| formula | space group | method | result |
|---|---|---|---|
| F<sub>5</sub>KTh | #15 | DFT-r2SCAN | electrons per atom (filled shells, F 2p) 5.5; band centre from the valence band top (filled shells, F 2p) -1.21 eV |
| Ag<sub>3</sub>CrO<sub>6</sub> | #36 | DFT-r2SCAN | electrons per atom (filled shells, Ag 4d) 9.4; band centre from the Fermi level (filled shells, Ag 4d) -3.30 eV; electrons per atom (filled shells, Cr 3d) 3.9; band centre from the Fermi level (filled shells, Cr 3d) -4.93 eV; electrons per atom (filled shells, O 2p) 4.8; band centre from the Fermi level (filled shells, O 2p) -3.68 eV |
| FeGe<sub>2</sub>O<sub>7</sub>Sm | #14 | r²SCAN+U | electrons per atom (filled shells, Ge 4p) 1.0; band centre from the valence band top (filled shells, Ge 4p) -4.10 eV; electrons per atom (filled shells, O 2p) 5.0; band centre from the valence band top (filled shells, O 2p) -2.47 eV |
| Co<sub>2</sub>Ge<sub>2</sub>Sm | #139 | DFT-r2SCAN | electrons per atom (filled shells, Ge 4p) 3.0; band centre from the Fermi level (filled shells, Ge 4p) -3.43 eV |
| Mg2Ni5B2As | P4/mbm | DFT-r2SCAN | electrons per atom (filled shells, As 4p) 3.9; band centre from the Fermi level (filled shells, As 4p) -5.06 eV |
| In<sub>2</sub>MnSSe<sub>3</sub> | #1 | r²SCAN+rVV10 | electrons per atom (filled shells, Mn 3d) 5.3; band centre from the valence band top (filled shells, Mn 3d) -2.56 eV; electrons per atom (filled shells, In 5s) 1.0; band centre from the valence band top (filled shells, In 5s) -6.16 eV; electrons per atom (filled shells, In 5p) 1.6; electrons per atom (filled shells, Se 4p) 4.6 |
| Sr3SiCl2 | Immm | r²SCAN+rVV10 | electrons per atom (filled shells, Si 3p) 4.5; band centre from the valence band top (filled shells, Si 3p) -1.07 eV; electrons per atom (filled shells, Cl 3p) 5.8; band centre from the valence band top (filled shells, Cl 3p) -6.51 eV |
| AlKO<sub>5</sub>W | #15 | DFT-r2SCAN | electrons per atom (filled shells, O 2p) 5.0; band centre from the valence band top (filled shells, O 2p) -2.19 eV |
| AgGa<sub>2</sub>Yb | #62 | DFT-r2SCAN | electrons per atom (filled shells, Yb 5d) 2.0; band centre from the Fermi level (filled shells, Yb 5d) -3.40 eV; electrons per atom (filled shells, Yb 4f) 13.7; band centre from the Fermi level (filled shells, Yb 4f) -0.30 eV; electrons per atom (filled shells, Ag 4d) 9.7; band centre from the Fermi level (filled shells, Ag 4d) -5.19 eV |
| ordered In<sub>0.5</sub>Ga<sub>0.5</sub>Br<sub>2</sub> | #13 | r²SCAN+rVV10 | electrons per atom (filled shells, Br 4p) 5.3; band centre from the valence band top (filled shells, Br 4p) -2.24 eV |
| PaTe<sub>5</sub>Tl<sub>5</sub> | #12 | r²SCAN+rVV10 | electrons per atom (filled shells, Te 5s) 1.7; band centre from the valence band top (filled shells, Te 5s) -10.50 eV; electrons per atom (filled shells, Te 5p) 4.2; band centre from the valence band top (filled shells, Te 5p) -1.89 eV |
| Bi<sub>2</sub>Mg<sub>8</sub>Pd | #12 | DFT-r2SCAN | electrons per atom (filled shells, Pd 4d) 9.7; band centre from the Fermi level (filled shells, Pd 4d) -3.37 eV; electrons per atom (filled shells, Bi 6s) 1.9; band centre from the Fermi level (filled shells, Bi 6s) -11.23 eV; electrons per atom (filled shells, Bi 6p) 4.8; band centre from the Fermi level (filled shells, Bi 6p) -2.71 eV |